When an O atom (neighbours Zn at 1.97 Å (which has 4 O), Zn at 1.98 Å (4 O), In at 2.09 Å (5 O), Zn at 2.27 Å (4 O); 2.37 Å from the defect) at an O vacancy (charge 0; the missing O was bonded to 1 In and 3 Zn; nearest metals Zn at 1.7 Å, Zn at 1.9 Å, In at 2.0 Å, Zn at 2.5 Å and Ga at 3.5 Å) in InGaZnO4 in the amorphous phase (1 eV broadening, energy scale calibrated to ZnO's measured peak) is calculated with LAK with a full core hole on r²SCAN geometries (remark: such values missed their lab check; a learned potential made the glass; it may ionize in a larger cell), the oxygen K-edge photoabsorption onset (defined by σ reaching 0.25 Mb) is 531.56 eV, the E_centroid (O K-edge XAS, 528–548 eV) is 538.14 eV, the energy position of peak 1 of 3 in the O K-edge X-ray absorption near-edge structure is 533.6 eV, the O K-edge NEXAFS peak energy (2nd peak out of 3) is 536.7 eV and the hν at O K-edge XAS peak 3 of 3 is 542.4 eV.